FeSc2C2 [C2/m, no. 12] / GGA-PBEsol / near-Fermi-level density of states (DOS, window half-width ≈ 0.4 eV) 0.617 states/eV per atom / DOS spin polarization near EF 7.67 % / largest atomic spin magnetic moment 0.515 Bohr magnetons
AlB2-type TiB2 [P6/mmm, no. 191], titanium-site chromium, 25% Cr substitution / HSE / near-Fermi-level density of states (DOS, window half-width ≈ 0.4 eV) 0.135 states/eV per atom / DOS spin polarization near EF 30.17 % / net μ_spin per cell 2.144 Bohr magnetons / largest atomic spin magnetic moment 2.509 Bohr magnetons